Simulation summary

Fe7CdN2 in P4/mmm by DFT-r2SCAN => theoretical density 7.67 g/cm3, energy above the convex hull of competing phases 60 meV per atom, cohesive energy of the solid 4.34 eV per atom, electronic DOS g(E_F) 0.52 per eV per atom
NiRhO4 in P2/m by DFT-r2SCAN => theoretical density 6.55 g/cm3, energy above the convex hull of competing phases 49 meV per atom, cohesive energy of the solid 4.45 eV per atom, electronic DOS g(E_F) 0.08 per eV per atom
CaZr2H7 in I41md by DFT-r2SCAN => theoretical density 3.86 g/cm3, energy above the convex hull of competing phases 65 meV per atom, cohesive energy of the solid 3.50 eV per atom, electronic DOS g(E_F) 0.24 per eV per atom
MnVF5 in C2/m by r²SCAN+U => theoretical density 3.51 g/cm3
Si2IBr4 in P-1 by r²SCAN+D4 => theoretical density 3.30 g/cm3, energy above the convex hull of competing phases 193 meV per atom
La2BiI2 in P-3m1 by r²SCAN+rVV10 => theoretical density 6.13 g/cm3, energy above the convex hull of competing phases -10 meV per atom, cohesive energy of the solid 4.31 eV per atom, electronic DOS g(E_F) 0.38 per eV per atom
Tc3Al in P4/mmm by DFT-r2SCAN => theoretical density 9.48 g/cm3, energy above the convex hull of competing phases 129 meV per atom, cohesive energy of the solid 5.81 eV per atom, electronic DOS g(E_F) 0.71 per eV per atom
Lu3O3(BO3) in C2/m by DFT-PBE => theoretical density 7.85 g/cm3, energy above the convex hull of competing phases 106 meV per atom, cohesive energy of the solid 6.93 eV per atom
CuAlSnS4 in Cmcm by DFT-r2SCAN => theoretical density 3.96 g/cm3, energy above the convex hull of competing phases 119 meV per atom, cohesive energy of the solid 3.87 eV per atom [observed: CuAlSnS4 (α, cubic): density = 4.08 g/cm³ (direct density measurement)]
orthorhombic thulium cobaltite by DFT-PBE => theoretical density 8.99 g/cm3, energy above the convex hull of competing phases 20 meV per atom
LiGaSiO4 in I212121 by DFT-r2SCAN => theoretical density 3.79 g/cm3, energy above the convex hull of competing phases 46 meV per atom, cohesive energy of the solid 5.47 eV per atom
Li2SrNb2O7 in I4/mmm by DFT-r2SCAN => theoretical density 4.70 g/cm3, energy above the convex hull of competing phases 11 meV per atom, cohesive energy of the solid 6.06 eV per atom
potassium chloride by r²SCAN+rVV10 => theoretical density 2.04 g/cm3, energy above the convex hull of competing phases -344 meV per atom, cohesive energy of the solid 3.41 eV per atom [observed: density = 1.98 g/cm³ (cubic, 298 K), cohesive energy = 3.45 eV per atom (from formation heats)]
CsAl2I7 in I41 by DFT-PBE => theoretical density 2.30 g/cm3, energy above the convex hull of competing phases 10 meV per atom, cohesive energy of the solid 2.57 eV per atom
AgSn2P2 in R-3m by rev-vdW-DF2 => theoretical density 5.92 g/cm3, energy above the convex hull of competing phases 132 meV per atom, electronic DOS g(E_F) 0.22 per eV per atom
lithium scandium bromide in C2/m by DFT-r2SCAN => theoretical density 3.60 g/cm3, energy above the convex hull of competing phases 23 meV per atom, cohesive energy of the solid 3.48 eV per atom
KCoAsO4 in P63 by r²SCAN+U => theoretical density 3.45 g/cm3, energy above the convex hull of competing phases 35 meV per atom
alpha-Bi2O3 in P21/c by DFT-PBE => theoretical density 9.28 g/cm3, energy above the convex hull of competing phases 72 meV per atom, cohesive energy of the solid 4.01 eV per atom [observed: density = 9.371 g/cm³ (α (bismite), 298 K, X-ray density), cohesive energy = 1735.6 kJ/mol (298.15 K, enthalpy of atomisation at 298 K)]
NaMn3O4 in Pm-3m by DFT-r2SCAN => theoretical density 5.09 g/cm3, energy above the convex hull of competing phases 127 meV per atom, cohesive energy of the solid 4.63 eV per atom, electronic DOS g(E_F) 0.23 per eV per atom
Y2SeS2 in Pnma by DFT-r2SCAN => theoretical density 4.74 g/cm3, energy above the convex hull of competing phases 15 meV per atom, cohesive energy of the solid 5.66 eV per atom
CdRhF6 in R-3 by DFT-r2SCAN => theoretical density 4.99 g/cm3, energy above the convex hull of competing phases -45 meV per atom, cohesive energy of the solid 3.48 eV per atom
V3Sb2 in C2/m by DFT-r2SCAN => theoretical density 7.03 g/cm3, energy above the convex hull of competing phases 36 meV per atom, cohesive energy of the solid 4.06 eV per atom, electronic DOS g(E_F) 0.48 per eV per atom [observed: V3Sb2 (Fe3Sn2 type, R-3m): density = 7.27 g/cm³ (X-ray density, X-ray diffraction)]
C36 ScFe2 in P63/mmc by DFT-r2SCAN => theoretical density 5.96 g/cm3, energy above the convex hull of competing phases 8 meV per atom, cohesive energy of the solid 4.61 eV per atom, electronic DOS g(E_F) 0.60 per eV per atom
KNaTl2Te4 in I422 by DFT-r2SCAN => theoretical density 5.98 g/cm3, energy above the convex hull of competing phases 42 meV per atom, cohesive energy of the solid 2.48 eV per atom